Calculated properties

Within HSE06 + a hydrogenic model with r2SCAN's band mass, Er substituting for Sr in cubic TiSrO3 (remark: the host's gap is unsure; this method missed its lab check; 4f levels left out) is found to have a transition level above valence band (+1/0) of 3.33 eV and a transition level below conduction band (+1/0) of 0.00 eV.
C on O's site next to La on Al's site in alpha-Al2O3 [R-3c] (in its lowest form at each charge) was studied in r²SCAN (remark: its two charges lie on unlike sites or axes; not checked against measurements), where its transition level above valence band (0/-1) equals 3.56 eV, its pressure coefficient of the transition level's height above the valence band (0/-1) equals 16 meV/GPa and its pressure coefficient of the transition level's depth below the conduction band (0/-1) equals 34 meV/GPa.
Fe on Ga's site next to a vacancy of N in wurtzite GaN [P63mc] (net spin 5 μB at charge +3 and 4 μB at charge +2, in a metastable form at charge +3) was studied in DD-r2SCAN, where its transition level above valence band (+3/+2) equals 0.13 eV and its transition level below conduction band (+3/+2) equals 3.56 eV.
Co substituting for Cd in CdMg3Te4 [P-43m] (atomically ordered alloy) was studied in HSE (remark: spin-orbit coupling matters here, and is left out; less sure for a partly filled d or f shell; the host's gap may be too narrow; this method missed its lab check), where its transition level above valence band (0/-1) equals 2.29 eV and its transition level below conduction band (0/-1) equals 0.46 eV.